We ran GGA-PBEsol on a Ga-on-Si substitution in fluorite-type CoSi2 (space group Fm-3m) (site fraction 1/16) and found that its density of states within about 0.4 eV of the Fermi energy is 0.396 states/eV per atom.
When Si3C (space group P-4m2) is calculated with GGA-PBE, the density of states within about 0.4 eV of the Fermi energy is 0.130 states/eV per atom.
We ran GGA-PBE on a neutral missing Ta atom (10-fold site) in Ta3GeSi5 (space group C2) (27 atoms/cell) and found that its density of states within about 0.4 eV of the Fermi energy is 0.304 states/eV per atom.
We ran SCAN on a neutral missing Mn atom in MnS2 (space group Pa-3) (24 atoms/cell) and found that its density of states within about 0.4 eV of the Fermi energy is 0.294 states/eV per atom, its spin polarisation near the Fermi level is -98.88 %, its total magnetic moment per cell is 8.999 μ_B and its largest local magnetic moment (spin contribution) is 1.471 μ_B.
We ran r²SCAN on a C-on-B substitution in YRu3B2 (space group P6/mmm) (16.7% C doping) and found that its density of states within about 0.4 eV of the Fermi energy is 0.588 states/eV per atom.
We ran LDA on BiTaN2S (space group P-6m2) and found that its density of states within about 0.4 eV of the Fermi energy is 0.168 states/eV per atom.
When a neutral O interstitial defect in Ti2MoSi6 (space group C222) (36 atoms/cell) is calculated with r²SCAN+rVV10, the density of states within about 0.4 eV of the Fermi energy is 0.293 states/eV per atom.
When a Ga-on-Al substitution (site 2 of 3) in tetragonal ZrAl3 (8.33% Ga doping) is calculated with GGA-PBE, the density of states within about 0.4 eV of the Fermi energy is 0.289 states/eV per atom.
We ran GGA-PBE on HfZrNbN3 (space group Imm2) and found that its density of states within about 0.4 eV of the Fermi energy is 0.345 states/eV per atom.
When W3Fe3Ge2 (space group Pmmm) is calculated with GGA-PBE, the density of states within about 0.4 eV of the Fermi energy is 0.804 states/eV per atom, the spin polarisation near the Fermi level is -29.36 % and the largest local magnetic moment (spin contribution) is 2.247 μ_B.
We ran LDA on Ge2PbC3 (space group P3m1) and found that its density of states within about 0.4 eV of the Fermi energy is 0.174 states/eV per atom.
When a neutral missing Te atom in ZrTe2 (space group P-3m1) (27 atoms/cell) is calculated with LDA, the density of states within about 0.4 eV of the Fermi energy is 0.427 states/eV per atom.
We ran GGA-PBEsol on Zr3C2 (space group R-3c) and found that its density of states within about 0.4 eV of the Fermi energy is 0.608 states/eV per atom.
When Hf3ZrTi2C3N3 (space group P31m) is calculated with rev-vdW-DF2, the density of states within about 0.4 eV of the Fermi energy is 0.344 states/eV per atom.
When CSi2 (space group P3m1) is calculated with LDA, the density of states within about 0.4 eV of the Fermi energy is 0.183 states/eV per atom.
We ran LDA on zinc blende Sn0.5Ge0.5 and found that its density of states within about 0.4 eV of the Fermi energy is 0.078 states/eV per atom.
We ran GGA-PBEsol on a Hf-on-Li substitution in LiGa3 (space group Pm-3m) (site fraction 1/8) and found that its density of states within about 0.4 eV of the Fermi energy is 0.349 states/eV per atom.
When RuPd2NiGe2 (space group P-4m2) is calculated with r²SCAN (remark: doubtful), the density of states within about 0.4 eV of the Fermi energy is 0.709 states/eV per atom.
We ran optB88-vdW on a Cd-on-Tl substitution in NaTlIn2C2 (space group P-6m2) (site fraction 1/4) and found that its density of states within about 0.4 eV of the Fermi energy is 0.291 states/eV per atom.
When a neutral B interstitial in Ga (space group Cmce) (32-atom cell) is calculated with optB88-vdW, the density of states within about 0.4 eV of the Fermi energy is 0.316 states/eV per atom.
When Co2Pd (space group I4/mmm) is calculated with LDA, the density of states within about 0.4 eV of the Fermi energy is 1.130 states/eV per atom, the spin polarisation near the Fermi level is -56.48 % and the largest local magnetic moment (spin contribution) is 1.746 μ_B.
We ran SCAN on rutile CrO2 (space group P42/mnm) and found that its density of states within about 0.4 eV of the Fermi energy is 0.232 states/eV per atom, its spin polarisation near the Fermi level is 99.98 % and its largest local magnetic moment (spin contribution) is 2.253 μ_B.
We ran vdW-DF-cx on In3GaPSb3 (space group Amm2) and found that its density of states within about 0.4 eV of the Fermi energy is 0.126 states/eV per atom and its ΔE_mix vs. Amm2 Ga4PSb3 and Amm2 In4PSb3 is 38.82 meV/atom.
We ran r²SCAN on a Pd-on-Pt substitution in CoPtAl2 (space group P4/mmm) (site fraction 1/8) and found that its density of states within about 0.4 eV of the Fermi energy is 0.279 states/eV per atom, its spin polarisation near the Fermi level is 18.75 %, its total magnetic moment per cell is 7.047 μ_B and its largest local magnetic moment (spin contribution) is 1.053 μ_B.
When a neutral O interstitial defect in Hf3P2 (space group Pnma) (40 atoms/cell) is calculated with GGA-PBEsol, the density of states within about 0.4 eV of the Fermi energy is 0.447 states/eV per atom.
When a neutral Ni-on-Si antisite (next to 2 Co, 4 Si and 2 Ti) in Ti2CoNiSi8 (space group Cmmm) (24 atoms/cell) is calculated with GGA-PBE, the density of states within about 0.4 eV of the Fermi energy is 0.476 states/eV per atom.
When a Ta-on-Ti substitution in TiSi (space group Cmmm) (site fraction 1/16) is calculated with r²SCAN, the density of states within about 0.4 eV of the Fermi energy is 0.546 states/eV per atom.
We ran PBE+D3(BJ) on Nb2Mo2S5Se3 (space group P3m1) (remark: doubtful) and found that its density of states within about 0.4 eV of the Fermi energy is 0.383 states/eV per atom.
When Li9Al4 (space group P-1) is calculated with PBE+D3(BJ), the density of states within about 0.4 eV of the Fermi energy is 0.266 states/eV per atom.
We ran rev-vdW-DF2 on TaW2Si6 (space group C2/m) and found that its density of states within about 0.4 eV of the Fermi energy is 0.220 states/eV per atom.
When TiSnSe (space group P3m1) is calculated with GGA-PBE, the density of states within about 0.4 eV of the Fermi energy is 0.621 states/eV per atom.
When a neutral Si-on-Ni antisite in Mn3Ni2Si (space group Fd-3m) (24 atoms/cell) is calculated with AM05, the density of states within about 0.4 eV of the Fermi energy is 0.813 states/eV per atom, the spin polarisation near the Fermi level is -20.37 %, the total magnetic moment per cell is 40.09 μ_B and the largest local magnetic moment (spin contribution) is 3.237 μ_B.